Simulation summary

amorphous SiO2 with 4.1 Si-CH3 per nm², Mo(CO)6 adsorbed, 1.45 nm² cell
functional: ωB97M-V//r2SCAN+rVV10
remark: not checked against measurements; one patch of a glass that a learned potential made; the slab may have a lower form
molecular adsorption energy (negative if bound): -0.59 eV

amorphous Si3N4 with 4.3 NH2 and 4.3 NH per nm², tricarbonyl(trimethylenemethane)ruthenium adsorbed on a full inhibitor layer of hexafluoroacetylacetone (enol) (bound by Hhfac + NH2* → C5HO2F6* + NH3; 1.7 per nm²), less one molecule per cell,, 1.16 nm² cell
functional: rev-vdW-DF2//r2SCAN+rVV10
remark: not checked against measurements; one patch of a glass that a learned potential made; the slab has a lower form
molecular adsorption energy (negative if bound): -0.66 eV

clean Ru(0001) surface, MoO2Cl2 adsorbed on a full inhibitor layer of butylphosphonic acid (bound by BuPO3H2 → PC4H10O3* + ½ H2; 5.7 per nm²), less one molecule per cell,, slab cell with a surface area of 1.57 nm²
functional: r2SCAN+rVV10
remark: not checked against measurements; the reference layer relaxed to a lower form
molecular adsorption energy (negative if bound): -2.64 eV

clean W(110) surface, HfCl4 adsorbed on a full inhibitor layer of trichloro(propyl)silane (bound by Si(nPr)Cl3 → SiC3H7* + 3 Cl*; 1.3 per nm²), less one molecule per cell,, slab cell with a surface area of 1.48 nm²
functional: optB88-vdW//r2SCAN+rVV10
remark: not checked against measurements
molecular adsorption energy (negative if bound): -2.75 eV